DFT results

* Cd2 Mg1 Te5 Zn2 (space group Imm2): HISS calculated lowest direct band-gap energy E_dir 2.341 eV
* B2 Ba1 Mg1 O6 Sr1 (space group Cm): MACE-MPA-0 (machine-learned potential) (remark: without LO-TO splitting) highest Γ-point phonon frequency 1180 cm^-1
* T′-La₂CuO₄, biaxial ε∥ = +2%, (001) plane: r²SCAN perpendicular strain ε⊥ along the (001) normal -1.249 %
* HfTiBS (space group R3m): PBEsol formation enthalpy -1.14 eV atom⁻¹
* rhombohedral graphite (C): rVV10 (remark: without LO-TO splitting) highest Γ-point phonon frequency 1544 cm^-1; vs expt.: C (diamond, Fd-3m): highest zone-centre phonon 1332 cm⁻¹ (single crystal, Raman)
* Na3AuI2 (space group I4/mmm): PBEsol harmonic mean of the directional hole effective masses 1.258 m₀, polycrystalline shear modulus in the Voigt-Reuss-Hill approximation 8.79 GPa, VRH Young's modulus 22.66 GPa, C11 29.62 GPa, C12 18.09 GPa
* Cd2 Te5 Zn3 (space group I4̄m2), +3.6% [100]/[001] shear strain: rVV10 energy difference ΔE with respect to the unstrained lattice 2.914 meV atom⁻¹, shear component of the stress tensor 0.797 GPa
* In1 Sn2 Y1 (space group P4/mmm): LDA formation enthalpy -0.54 eV atom⁻¹